Calculated properties

alpha-cristobalite SiO₂ in P4₁2₁2, #92 (+2% biaxial strain in the (110) plane) was studied in LDA, where its harmonic average of the effective mass of holes over crystal directions equals 1.785 m_e.